First-principles data

Formula	Symmetry	System	Theory	Remark	Result
orthorhombic CuSrO$_{2}$	-	-	DFT-r2SCAN	-	Cu–O nearest-neighbor distance 1.90 Å; Sr–O nearest-neighbor distance 2.48 Å
C7H9Cl4Hg2NO	P-1	(100) surface, ending in H over Cl, O, H, Cl, C, H and HgC3H3	r2SCAN+rVV10	-	occupied surface-state energy referenced to the valence band top 0.18 eV; isotropic part of the surface stress tensor (positive for tension) 0.1 N/m
CuInSiS4	I-4	Cu vacancy, in the growth that favours it most	r2SCAN with HSE06 band edges	further charges may be stable	defect formation energy E^f for a mid-gap Fermi level -0.02 eV
Cu$_{2}$SiSe$_{2}$S	Cmc2$_{1}$	(110) surface plane, outermost layer SiSeS, subsurface Cu, from the bulk band edges	DFT-HSE06	-	electron affinity 3.85 eV
InSc$_{2}$	P6$_{3}$/mmc	neutral Sc monovacancy ($\mathrm{V_{Sc}}$), Sc-rich chemical potential, lattice site 2c, frac. coords. [1/3, 2/3, 0.25]	DFT-r2SCAN	-	E$_{f}$ 1.57 eV
diiron arsenide	P4/nmm	(100) surface plane, outermost layer Fe$_{2}$As, subsurface Fe$_{2}$As	DFT-r2SCAN	-	surface energy γ 1.12 J/m²
InScS$_{2}$	P6$_{3}$/mmc	(0001) surface plane, outermost layer half a plane of In, subsurface S, from the bulk band edges	DFT-HSE06	-	IP 4.31 eV
Sc$_{3}$As$_{2}$S	P$\bar{3}$m1	(10$\bar{1}$2) surface plane, outermost layer Sc$_{3}$As$_{2}$S, subsurface Sc$_{3}$As$_{2}$S	DFT-r2SCAN	-	outward displacement of the outermost As atoms relative to the slab centre 0.15 Å; outward displacement of the outermost S atoms relative to the slab centre -0.01 Å